LaNi2SbAs (Cmcm) was studied in DFT-PBEsol, where its V/N equals 18.3 Å³/atom.

Within DFT (LDA), Mn2Al2Ge (P-3m1) is found to have a calculated E_gap of 0.00 eV.

Within rSCAN, Zr3Pd (Pm-3n) is found to have a V/N of 20.4 Å³/atom.

Within DFT (r2SCAN), Zr5Mo (C2/m) (-1.2% biaxial strain in the (001) plane) (remark: without LO-TO splitting) is found to have a highest Γ-point phonon frequency of 200 cm^-1.